Calculated properties

| formula | symmetry | case | method | remark | result |
|---|---|---|---|---|---|
| tetragonal P42/nmc ZrO₂ with Sc substituting 3.12% of the cation sites and Cl substituting 1.56% of the anion sites | - | no applied stress, one SQS realization with cell contents Zr₃₁ScO₆₃Cl | r2SCAN+rVV10 | - | mass density 5.947 g/cm^3; effective frequency of the polar phonons 180 1/cm |
| Zn/Ti co-substituted wurtzite AlN with cation-site fractions of 8.33% Zn and 8.33% Ti | - | no applied stress, one SQS realization with cell contents Al₄₀Zn₄Ti₄N₄₈ | r2SCAN+rVV10 | - | mass density 3.587 g/cm^3; effective polar phonon frequency normal to the c axis 644 1/cm; effective polar phonon frequency along c 555 1/cm |
| polar orthorhombic (Pca21) ZrO2 with Sr on 3.12% of the cation sites and compensating vacancies on 1.56% of the O sites | - | (001) film at -1% biaxial strain, one quasi-random Zr31SrO63 cell | r2SCAN+rVV10 | - | mass density 6.042 g/cm^3; effective frequency of the polar phonons 310 1/cm |
| tantalum(III) nitride | P-6m2, No. 187 | randomly distributed H_N substitutional defects, c = 11.8/100 per lattice site, or 24% relative to N sites only | GGA-PBEsol | many defects may have changed form on relaxing; not fully relaxed | ρ 14.9 g/cm^3; volume change relative to the perfect crystal with the same number of lattice sites (uncertainty at least 0.5 percentage points) 0.5 % |
| ditungsten nitride | I4₁/amd, No. 141 | randomly distributed Cl_N substitutional defects, c = 12.0/100 per lattice site, or 36% relative to N sites only | GGA-PBEsol | the lattice partly rebuilt itself on relaxing; a cell changed shape, which a film might not allow; not fully relaxed | ρ 15.4 g/cm^3; volume change relative to the perfect crystal with the same number of lattice sites (uncertainty at least 0.5 percentage points) 17.7 % |
| Mg/Si co-substituted wurtzite AlN with cation-site fractions of 8.33% Mg and 8.33% Si | - | (0001) film, ε_xx = ε_yy = -1%, single SQS cell (Al₄₀Mg₄Si₄N₄₈) | r2SCAN+rVV10 | - | mass density 3.300 g/cm^3; effective polar phonon frequency normal to the c axis 681 1/cm; effective polar phonon frequency along c 626 1/cm |
| rhodium aluminide | Pm-3m, No. 221 | randomly distributed Ru_Rh substitutional defects, c = 2.8/100 per lattice site, or 6% relative to Rh sites only | GGA-PBEsol | - | ρ 8.21 g/cm^3; volume change relative to the perfect crystal with the same number of lattice sites (uncertainty at least 0.5 percentage points) 0.1 % |
| SiF₄(cr) | - | molecular solid, space group I-43m, 1 formula unit in the primitive cell, assumed isostructural with the germanium analog | rev-vdW-DF2 | - | ρ 2.158 g/cm^3; lattice constant 5.431 Å; lowest optical phonon frequency ω_opt(Γ) 104 1/cm |